Calculated properties

Task: estimate the r2SCAN+rVV10 result for one Ar atom on a free-standing trigonal prismatic (1H) WSe<sub>2</sub> monolayer with one top-plane Se atom removed (remark: r2SCAN+rVV10 missed its lab check on the few such cases measured).
Answer: adsorption energy in the physisorption well on the upper side, negative if bound -0.091 eV

Q: What does r2SCAN+rVV10 give for wurtzite AlN co-doped with Mg (16.7% of cation sites) and Zr (16.7% of cation sites) ((0001) film, ε<sub>xx</sub> = ε<sub>yy</sub> = +2%, single SQS cell (Al<sub>32</sub>Mg<sub>8</sub>Zr<sub>8</sub>N<sub>48</sub>), lowest unconstrained switching pathway found, 48 f.u. switched) (remark: not checked against measurements)?
A: The transition-state energy for polarization switching, relative to the initial polar state is 52.0 meV per formula unit.

Task: estimate the r2SCAN+rVV10 result for a single Cu atom adsorbed on Ag(100).
Answer: energy change on swapping places with a surface atom -0.041 eV

Task: estimate the LAK on r2SCAN geometries result for a Zn atom (bonded to 4 O; 2.57 Å from the defect) at an O vacancy holding two H (charge +2; as one H on metal and a hydroxyl; the missing O was bonded to 2 Ga and 1 Zn; nearest metals Ga at 1.7 Å, Zn at 2.0 Å, Ga at 2.9 Å, Zn at 3.0 Å and Ga at 3.3 Å) in amorphous Ga-Zn oxide (Ga:Zn = 1:5) (remark: such values missed their lab check; a learned potential made the glass).
Answer: ⁶⁷Zn NQCC (C_Q) 27.7 MHz

Q: What does r²SCAN give for an O atom (bonded to 3 Ga at 1.84 to 1.96 Å) in amorphous InGaO_x (In/Ga = 1/5) (pristine, quenched model 8) (remark: such values missed their lab check; a learned potential made the glass)?
A: The C_Q (e²qQ/h) of ¹⁷O is 6.19 MHz and the η<sub>Q</sub> is 0.33.

Q: What does G0W0@r2SCAN + r2SCAN relaxation energies give for a hafnium-on-zinc substitution in zincblende SZn (remark: spin-orbit coupling matters here, and is left out; less sure for a partly filled d or f shell; the host's gap may be too narrow; not converged with the cell's size; not checked against measurements)?
A: The double donor level (2+/+) above E<sub>v</sub> is 2.51 eV.

Task: estimate the harmonic transition-state theory on RPBE//rev-vdW-DF2 result for Co(CH<sub>2</sub>CHCH<sub>2</sub>)(CO)<sub>3</sub>* dissociation to Co(CO)<sub>3</sub>* and CH<sub>2</sub>CHCH<sub>2</sub>* on the Si-terminated CoSi<sub>2</sub>(111) surface at a precoverage of 8.1 H nm⁻² (in-plane cell area 1.49 nm²) (remark: the layer has a lower arrangement that the search missed; a lower path may have been missed; any barrier to entering the layer is left out; may be too fast, as any rise to the separated fragments isn't counted).
Answer: log10 of the reactive sticking probability at 300 °C, assuming no blocking by the layer -12.1

Task: estimate the CCSD(T) with measured sublimation enthalpies result for the reaction MoCp(CO)2(NO)(g) + 1/2 CH3CH(CH3)OH(g) → Mo(s) + 1/2 CpH(g) + 1/2 CH3C(CH3)O(g) + 5/8 CH2CHCCH(g) + 3/2 CO2(g) + 1/2 HCN(g) + 1/4 N2(g).
Answer: Δ<sub>r</sub>H(298 K) -0.29 eV

Task: estimate the harmonic transition-state theory on optB88-vdW//rev-vdW-DF2 result for the reaction CH4* → CH3* + H* on Sc/Si-terminated ScSi(010) (axes c < a < b) (remark: the same calculation in rev-vdW-DF2 missed its lab check on barriers).
Answer: log10(k<sub>f</sub>/s⁻¹) at 200 °C 1.2, log10(k<sub>f</sub>/s⁻¹) at 300 °C 3.2, log10(k<sub>f</sub>/s⁻¹) at 400 °C 4.5, log10 of the site-normalized backward rate constant in s⁻¹ at unit coverages, 300 °C 2.7 and log10 of the reactive sticking coefficient at 300 °C -8.0

Task: estimate the RPBE on rescaled rev-vdW-DF2 geometries result for N-terminated ε-TaN(10-11) with Pt in place of one N atom 4.8 Å below the surface (remark: the same calculation in rev-vdW-DF2 missed its lab check on pure metals).
Answer: substitution energy E<sub>sub</sub>, Pt on N site, μ_Pt = μ(bulk Pt), μ_N = μ(NH<sub>3</sub>, gas) − 3/2 μ(H<sub>2</sub>) 6.02 eV

Q: What does r2SCAN+rVV10 give for monoclinic (P21/c) HfO2 with La on 6.25% of the cation sites and P on 6.25% of the cation sites (stress-free, one quasi-random Hf28La2P2O64 cell)?
A: The CN_eff(La) is 6.1, the average bond length of La is 2.359 Å, the CN_eff(Hf) is 6.4, the average bond length of Hf is 2.118 Å, the CN_eff(P) is 4.0 and the average bond length of P is 1.552 Å.

Task: estimate the RPBE on r2SCAN geometries result for Cd<sub>i</sub> diffusion in B<sub>2</sub>Zr (P6/mmm) (remark: not checked against measurements; may not be converged with the cell's size; a lower path may be missing).
Answer: transition-state solution energy of Cd, highest saddle, vs. elemental bulk Cd 15.47 eV

Task: estimate the r²SCAN result for a bismuth-on-silicon substitution in sinoite (N<sub>2</sub>OSi<sub>2</sub>) (spin-polarized, total moment 0 μB at charge state +1 and 1 μB at charge state 0) (remark: this method missed its lab check).
Answer: donor level (+/0) above E<sub>v</sub> 1.15 eV and donor level (+/0) below E<sub>c</sub> 4.48 eV

Q: What does transition-state theory on HSE06-D3(BJ)//r2SCAN+rVV10 give for the etch step (*C)3Si• + SF4(g) → (*C)3SiF + SF3(g) (the dangling bond taking F from SF4) on H-terminated 4H-SiC(0001) (one H per surface Si atom) (simulation cell of 0.98 nm²) (remark: this method missed its lab check on barriers; on the hexagonally stacked one of this polytype's two terraces; semilocal DFT tends to lower or remove radicals' barriers)?
A: The log10 of the rate of passage through the TS in s⁻¹ per free site from the gas-phase reactant at 1 Torr and 25 °C is -3.0, the log10 of the rate of passage through the TS in s⁻¹ per free site from the gas-phase reactant at 1 Torr and 250 °C is -0.6, the log10 of the rate of passage through the TS in s⁻¹ per free site from the gas-phase reactant at 1 Torr and 600 °C is 0.9, the log10 of the rate constant in s⁻¹ for passage from the adsorbed state through the TS at 25 °C is 2.6, the log10 of the rate constant in s⁻¹ for passage from the adsorbed state through the TS at 250 °C is 7.1 and the log10 of the rate constant in s⁻¹ for passage from the adsorbed state through the TS at 600 °C is 9.5.

Q: What does rev-vdW-DF2 give for the reaction Ni(iPr-amd)2* → Ni(CH3CH(CH3)NC(CH2)NCH(CH3)CH3)(iPr-amd)* + H* on Ni/Si-terminated NiSi(111) precovered with 3.9 Cl per nm² (1.54 nm² cell, iPr-amd: N,N'-diisopropylacetamidinate) (remark: this method missed its lab check on clean surfaces' barriers; the surface itself rearranges; the layer rearranges into a higher form than its reference, and a lower one may exist; an adsorbed state may be short-lived; the saddle has no imaginary mode on a rigid slab; the search may have missed a lower arrangement of the layer)?
A: The activation energy from the adsorbed reactant is 1.47 eV.

Q: What does harmonic transition-state theory on optB88-vdW//rev-vdW-DF2 give for the reaction Al(C2H5)2(EtCp)* → Al(C2H5)(EtCp)* + C2H5* on Al-terminated Ni2Al3(10-11) (remark: the same calculation in rev-vdW-DF2 missed its lab check on barriers)?
A: The log10 of the reactive sticking coefficient at 300 °C is 0.0.

Task: estimate the TASK on r2SCAN+rVV10 geometries result for hexagonal 2H-WS<sub>2</sub> (P63/mmc) with S sites 2.08% occupied by Cl (7.7×10²⁰ dopants/cm³) (bulk layered crystal, periodic neutral dopants, undoped r2SCAN+rVV10 lattice, site symmetry 3m, no SOC) (remark: not checked against measurements; another form is close in energy, and other methods may prefer it; its carriers are neither clearly free nor bound; the conduction band edge is ill-defined).
Answer: shift on doping of the fourth-lowest level into which the conduction band edge splits (majority spin) -0.009 eV, spectral weight of the fourth-lowest level into which the conduction band edge splits (majority spin) 21 %, shift on doping of the fifth-lowest level into which the conduction band edge splits (majority spin) 0.032 eV and spectral weight of the fifth-lowest level into which the conduction band edge splits (majority spin) 13 %

Q: What does DD-r2SCAN + one-dimensional multiphonon theory with HSE06 coupling give for a complex of an indium-site vacancy and a silicon-on-gallium substitution in GaInO<sub>4</sub>Zn (P2/m) (ordered-cation cell, In site, coordination number 6 (O), d<sub>avg</sub> = 2.19 Å, M = 1 μB (q = -1), M = 0 μB (q = -2)) (remark: such values missed their lab check badly, and real capture can be far faster)?
A: The direct NMP electron capture cross section, 300 K, charge state -1 is 8.3e-19 cm².

Q: What does HSE06 on r2SCAN geometries give for Si on P's site at the Ga core of the perfect 60° dislocation in GaP (F-43m) (Burgers vector 1/2⟨110⟩, line along ⟨110⟩, glide plane (111), core structure: glide set, with a 5/7 ring and a single period, one defect per 15.4 Å of line) (remark: the same calculation in r2SCAN missed its lab check in Si; includes the potential of a charged line, which depends on the cell)?
A: The binding energy to the dislocation in charge state -1 (positive = attractive) is 0.78 eV.

Q: What does TASK give for a near-interface H interstitial at coherently strained Al<sub>0.25</sub>Ga<sub>0.75</sub>As on GaAs(001) (7.0 Å into GaAs from interface 2, bonded to 1 As + 1 Ga at charge +1 and to 1 Ga at charge -1) (remark: one site in one model; shallow levels aren't counted; its depth differs with its charge)?
A: The stable defect charge at E<sub>F</sub> − E<sub>V</sub> = 0, with E<sub>V</sub> that of GaAs is 1 e and the most stable defect charge when the Fermi energy is at the bottom of the GaAs conduction band is -1 e.

Q: What does r²SCAN give for Be on Li's site in ferroelectric LiTaO3 (R3c)?
A: The N<sub>unpaired</sub> (q = +1) is 0.0 and the N<sub>unpaired</sub> (q = 0) is 1.

Task: estimate the PBEsol on r2SCAN geometries result for Hf on Ni's site in amorphous Ni55W45 (mean over sites) (remark: not checked against measurements; a learned potential made the glass; some hops differ from the host atom's; only 2 sites gave a value; sites were chosen for an easy hop of the host's atom).
Answer: binding energy to a neighboring Ni vacancy (positive = attractive) 0.24 eV

Task: estimate the PBEsol on HSE06 geometries result for a rhodium-on-magnesium substitution in rocksalt MgO (charge +2, spin 1/2, about D4h symmetry, nucleus: Rh with 6 O at 1.99 to 2.04 Å, part of the defect and with the most spin) (remark: transition-metal guests' couplings missed their lab check; the orbital term is left out, and may be large).
Answer: Fermi contact hyperfine coupling of ¹⁰³Rh 26.0 MHz and anisotropic ¹⁰³Rh hyperfine constant b (A∥ = a + 2b) 21.2 MHz

Task: estimate the HSE06 result for carbon substituted for silicon near the interface of SiO<sub>2</sub> with the (11-20) face of 4H-SiC (at a depth of 0.6 Å in amorphous SiO<sub>2</sub> from interface 2, with 1 C and 3 O nearest neighbors) (remark: one site in one model).
Answer: total spin magnetic moment (q = 0) 0.00 μB, C–O bond length, the shortest bond of the C atom, in charge state 0 1.377 Å and IAO atomic charge of C for the defect in charge state 0 0.62 e